DFT results

C6H6* + O* → cyclo[CCHCHCHCHCH]* + OH* on the Ru(0001) surface was studied in harmonic transition-state theory on r²SCAN+rVV10//rev-vdW-DF2 (remark: the same calculation in rev-vdW-DF2 missed its lab check on barriers), where its base-10 logarithm of the per-site forward rate constant in s⁻¹ at 200 °C and unit coverages equals -7.0, its base-10 logarithm of the per-site forward rate constant in s⁻¹ at 300 °C and unit coverages equals -3.5, its base-10 logarithm of the per-site forward rate constant in s⁻¹ at 400 °C and unit coverages equals -1.1 and its log10 kb (s⁻¹ per site, unit coverages) at 300 °C equals 5.5.
CHCHCHCHCCH* → CHCCHCHCCH* + H* on Mo(111) was studied in harmonic transition-state theory on rev-vdW-DF2 (remark: this method missed its lab check on barriers), where its decadic logarithm of the forward rate coefficient in s⁻¹ at 200 °C equals 13.0, its decadic logarithm of the forward rate coefficient in s⁻¹ at 300 °C equals 13.0, its decadic logarithm of the forward rate coefficient in s⁻¹ at 400 °C equals 13.0 and its log10 kb (s⁻¹ per site, unit coverages) at 300 °C equals 2.4.